compound  system  method  remark  result
an isolated pair of neutral V and Zn atoms  lowest electronic state found, head-on collision, by centre-of-mass energy  scalar-relativistic Hartree-Fock  not checked against measurements  distance of closest approach (at 1 eV) 2.390 Å; distance of closest approach (at 3 eV) 1.975 Å; distance of closest approach (at 10 eV) 1.597 Å; distance of closest approach (at 30 eV) 1.275 Å; distance of closest approach (at 100 eV) 0.978 Å; distance of closest approach (at 300 eV) 0.732 Å
amorphous phase of In-Ga-Zn-O with 1:1:4 cation stoichiometry  O atom (bonded to 1 In, 1 Ga and 1 Zn; 2.95 Å from the defect) at interstitial H (charge -1; as H on metal; nearest metals In at 1.8 Å, In at 2.0 Å, Zn at 3.0 Å, Zn at 3.0 Å and Zn at 3.2 Å)  DFT (r2SCAN)  such values missed their lab check; a learned potential made the glass; usually not the lowest form at this charge; includes a lasting rearrangement of the glass  quadrupole coupling C_Q of ¹⁷O 5.08 MHz; field-gradient asymmetry η 0.46